DFT results

With DFT-r2SCAN, we obtain for CaMg$_{14}$Hf in #123 a mean imaginary dielectric constant ε₂ due to interband transitions at wavelengths of 800 to 2500 nm of 66.
With DFT-r2SCAN, we obtain for Zr$_{2}$Ni$_{12}$P$_{7}$ in #174 a mean imaginary dielectric constant ε₂ due to interband transitions at wavelengths of 800 to 2500 nm of 43.
With DFT-r2SCAN, we obtain for CaPdSi in Imm2 a mean imaginary dielectric constant ε₂ due to interband transitions at wavelengths of 800 to 2500 nm of 17.
Calculations on Sr$_{3}$Au$_{4}$Ge$_{4}$ in #71 with DFT-r2SCAN yield a mean imaginary dielectric constant ε₂ due to interband transitions at wavelengths of 800 to 2500 nm of 27.
With DFT-r2SCAN, we obtain for ordered RhSb$_{0.25}$As$_{0.75}$ in #6 a mean imaginary dielectric constant ε₂ due to interband transitions at wavelengths of 800 to 2500 nm of 28.
With DFT-r2SCAN, we obtain for Y6SbP3Se2 in C2/m a mean imaginary dielectric constant ε₂ due to interband transitions at wavelengths of 800 to 2500 nm of 2.1.
With DFT-r2SCAN, we obtain for Hf$_{8}$Pd$_{3}$Ag in #123 a mean imaginary dielectric constant ε₂ due to interband transitions at wavelengths of 800 to 2500 nm of 30.
With DFT-r2SCAN, we obtain for Zr$_{2}$WAl$_{3}$ in #166 a mean imaginary dielectric constant ε₂ due to interband transitions at wavelengths of 800 to 2500 nm of 36.
Calculations on La$_{2}$Ni$_{4}$SnAs$_{3}$ in #115 with DFT-r2SCAN yield a mean imaginary dielectric constant ε₂ due to interband transitions at wavelengths of 800 to 2500 nm of 25.
Calculations on ZrPdIn in P-62m with DFT-r2SCAN yield a mean imaginary dielectric constant ε₂ due to interband transitions at wavelengths of 800 to 2500 nm of 29.
With r2SCAN+rVV10, we obtain for SrCuSn$_{2}$Se$_{4}$ in #63 a mean imaginary dielectric constant ε₂ due to interband transitions at wavelengths of 800 to 2500 nm of 5.9.
With DFT-r2SCAN, we obtain for Mg$_{2}$ZrRh$_{4}$Sn in #123 a mean imaginary dielectric constant ε₂ due to interband transitions at wavelengths of 800 to 2500 nm of 26.